{"compound": "cubic InAl3P4 (indium aluminum phosphide)", "space_group": "P-43m, cubic", "system": "potassium interstitial (K_i), ordered phase of the alloy", "method": "hybrid DFT (HSE06)", "remark": "this charge state isn't settled", "shortest K–P bond length, q = -1 [Å]": 2.76}